First-principles data

We ran LAK on r²SCAN geometries on an O atom (bonded to 1 In and 2 Ga; to 1 In, 2 Ga and 1 Zn without the defect; 2.82 Å from the defect) at an O vacancy holding two H (charge 0; as two H on metals; the missing O was bonded to 1 In, 1 Ga and 2 Zn; nearest metals Ga at 1.9 Å, Zn at 2.1 Å, Zn at 3.1 Å, In at 3.3 Å and In at 3.4 Å) in amorphous InGaZnO₄ generated with a cooling rate of 270 K/ps (remark: such values missed their lab check; a learned potential made the glass; includes a lasting rearrangement of the glass) and found that its ¹⁷O QCC (C_Q) is 3.86 MHz.